{"formula": "CsTmP4O12·6H2O", "sg": "#15", "xc": "r2SCAN meta-GGA", "me* (DOS) [m_0]": 0.53, "effective density of states in the conduction band at 300 K [cm^-3]": 9.7e+18, "splitting between the lowest and second-lowest conduction bands [eV]": 0.54, "effective mass (holes) [m_0]": 10, "DOS effective mass m*_DOS (holes) [m_0]": 12, "NV (300 K) [cm^-3]": 1.1e+21}
{"formula": "AgZr(BO3)2", "sg": "C2/c", "xc": "r2SCAN meta-GGA", "me* (DOS) [m_0]": 9.8, "effective density of states in the conduction band at 300 K [cm^-3]": 7.7e+20, "energy separation to the next conduction band of the same spin [eV]": 0.00, "effective mass (holes) [m_0]": 4.3, "DOS effective mass m*_DOS (holes) [m_0]": 4.9, "NV (300 K) [cm^-3]": 2.7e+20}
{"formula": "ZnCo4O8", "sg": "C2/m", "xc": "r²SCAN+U", "me* (DOS) [m_0]": 7.9, "effective density of states in the conduction band at 300 K [cm^-3]": 5.5e+20, "energy separation to the next conduction band of the same spin [eV]": 0.43, "effective mass (holes) [m_0]": 2.5, "DOS effective mass m*_DOS (holes) [m_0]": 2.6, "NV (300 K) [cm^-3]": 1e+20}
{"formula": "Ca2BiVO6", "sg": "#36", "xc": "r2SCAN meta-GGA", "me* (DOS) [m_0]": 21, "effective density of states in the conduction band at 300 K [cm^-3]": 2.4e+21, "splitting between the lowest and second-lowest conduction bands [eV]": 0.00, "effective mass (holes) [m_0]": 4.4, "DOS effective mass m*_DOS (holes) [m_0]": 8.2, "NV (300 K) [cm^-3]": 5.9e+20}
{"formula": "C28H20N2", "sg": "P-1", "xc": "r²SCAN+rVV10", "me* (DOS) [m_0]": 3.8, "effective density of states in the conduction band at 300 K [cm^-3]": 1.9e+20, "splitting between the lowest and second-lowest conduction bands [eV]": 0.68, "effective mass (holes) [m_0]": 7.3, "DOS effective mass m*_DOS (holes) [m_0]": 9.0, "NV (300 K) [cm^-3]": 6.7e+20}
{"formula": "KCaPSe4", "sg": "#11", "xc": "r²SCAN+rVV10", "me* (DOS) [m_0]": 0.73, "effective density of states in the conduction band at 300 K [cm^-3]": 1.6e+19, "splitting between the lowest and second-lowest conduction bands [eV]": 0.26, "effective mass (holes) [m_0]": 1.2, "DOS effective mass m*_DOS (holes) [m_0]": 2.0, "NV (300 K) [cm^-3]": 6.8e+19}
{"formula": "Li3Y3SnS8", "sg": "#166", "xc": "r2SCAN meta-GGA", "me* (DOS) [m_0]": 0.36, "effective density of states in the conduction band at 300 K [cm^-3]": 5.4e+18, "splitting between the lowest and second-lowest conduction bands [eV]": 1.58, "effective mass (holes) [m_0]": 1.1, "DOS effective mass m*_DOS (holes) [m_0]": 3.4, "NV (300 K) [cm^-3]": 1.6e+20}
{"formula": "RbRu(NH3)6(ClO4)2Cl2", "sg": "R-3", "xc": "r²SCAN+rVV10", "me* (DOS) [m_0]": 20, "effective density of states in the conduction band at 300 K [cm^-3]": 2.3e+21, "energy separation to the next conduction band of the same spin [eV]": 3.16, "E_CBM(opposite spin) − E_CBM [eV]": 2.89, "DOS effective mass m*_DOS (holes) [m_0]": 20, "NV (300 K) [cm^-3]": 2.3e+21}
{"formula": "C15H9NO3", "sg": "#4", "xc": "r²SCAN+rVV10", "me* (DOS) [m_0]": 3.3, "effective density of states in the conduction band at 300 K [cm^-3]": 1.5e+20, "splitting between the lowest and second-lowest conduction bands [eV]": 0.00, "effective mass (holes) [m_0]": 21, "DOS effective mass m*_DOS (holes) [m_0]": 11, "NV (300 K) [cm^-3]": 9.5e+20}
{"formula": "C6H12CuN2O8", "sg": "Fdd2", "xc": "r²SCAN+rVV10", "me* (DOS) [m_0]": 17, "effective density of states in the conduction band at 300 K [cm^-3]": 1.7e+21, "energy separation to the next conduction band of the same spin [eV]": 0.00, "E_CBM(opposite spin) − E_CBM [eV]": 2.39, "effective mass (holes) [m_0]": 7.4, "DOS effective mass m*_DOS (holes) [m_0]": 3.9}
{"formula": "Ca2MnO3", "sg": "#139", "xc": "r²SCAN+U", "me* (DOS) [m_0]": 0.41, "effective density of states in the conduction band at 300 K [cm^-3]": 6.6e+18, "energy separation to the next conduction band of the same spin [eV]": 0.43, "effective mass (holes) [m_0]": 3.3, "DOS effective mass m*_DOS (holes) [m_0]": 3.3, "NV (300 K) [cm^-3]": 1.5e+20}
{"formula": "YMnInSe3", "sg": "#11", "xc": "r²SCAN+rVV10", "me* (DOS) [m_0]": 1.1, "effective density of states in the conduction band at 300 K [cm^-3]": 2.9e+19, "energy separation to the next conduction band of the same spin [eV]": 0.02, "effective mass (holes) [m_0]": 0.90, "DOS effective mass m*_DOS (holes) [m_0]": 0.89, "NV (300 K) [cm^-3]": 2.1e+19}
{"formula": "RbK3(NO3)4", "sg": "#155", "xc": "r2SCAN meta-GGA", "me* (DOS) [m_0]": 2.3, "effective density of states in the conduction band at 300 K [cm^-3]": 8.7e+19, "splitting between the lowest and second-lowest conduction bands [eV]": 0.30, "effective mass (holes) [m_0]": 30, "DOS effective mass m*_DOS (holes) [m_0]": 13, "NV (300 K) [cm^-3]": 1.2e+21}
{"formula": "Mg3MnBr8", "sg": "#166", "xc": "r²SCAN+U+rVV10", "me* (DOS) [m_0]": 5.6, "effective density of states in the conduction band at 300 K [cm^-3]": 3.3e+20, "energy separation to the next conduction band of the same spin [eV]": 0.01, "effective mass (holes) [m_0]": 1.6, "DOS effective mass m*_DOS (holes) [m_0]": 2.5, "NV (300 K) [cm^-3]": 9.7e+19}
{"formula": "MgSn3Br2Cl6", "sg": "#12", "xc": "r²SCAN+rVV10", "me* (DOS) [m_0]": 0.93, "effective density of states in the conduction band at 300 K [cm^-3]": 2.3e+19, "splitting between the lowest and second-lowest conduction bands [eV]": 0.35, "effective mass (holes) [m_0]": 1.3, "DOS effective mass m*_DOS (holes) [m_0]": 2.7, "NV (300 K) [cm^-3]": 1.1e+20}
{"formula": "RaMn2O(PO4)2", "sg": "#5", "xc": "r²SCAN+U", "me* (DOS) [m_0]": 15, "effective density of states in the conduction band at 300 K [cm^-3]": 1.4e+21, "energy separation to the next conduction band of the same spin [eV]": 0.56, "E_CBM(opposite spin) − E_CBM [eV]": 1.84, "effective mass (holes) [m_0]": 21, "DOS effective mass m*_DOS (holes) [m_0]": 9.0}